Computed values

crystal	case	method	remark	core-level O 1s binding energy (from the vacuum level of the adsorbate-free surface, calibrated to one measured line) [eV]	core-level O 1s binding-energy shift (relative to the substrate's own line) [eV]
SiO2(101) (α-cristobalite, single SiOH: 4.9 nm⁻²)	surface O atom (bonded to Si, and to Cu of the adsorbate; 0.4 Å below the adsorbate-free surface's top heavy atom) beside the adsorbed product of the step O-H* + Cu(dmap)2 → O-Cu(dmap)* + Hdmap (dmap = 1-dimethylamino-2-propoxo), coverage 0.61 per nm²	PBEsol ΔSCF on r²SCAN+rVV10 geometries	its lab check passed, but had no case like this; the product may have lower forms	536.31	-1.63
bare m-HfO2(001) surface	surface O atom (bonded to 3 Hf; 2.7 Å below the adsorbate-free surface's top heavy atom; one of 2 alike) beside intact adsorbed CHF3, coverage 0.95 per nm²	PBEsol ΔSCF on r²SCAN+rVV10 geometries	its lab check passed, but had no case like this; the surface is metastable, as it has a lower form; a bond of the surface opens	536.11	-0.07
bare a-Al2O3	surface O atom (bonded to 3 Al; 1.3 Å below the adsorbate-free surface's top heavy atom) beside intact adsorbed RuCp2, coverage 0.90 per nm²	PBEsol ΔSCF on r²SCAN+rVV10 geometries	its lab check passed, but had no case like this; one small patch, and a learned potential made the glass; a bond of the surface opens	537.15	0.26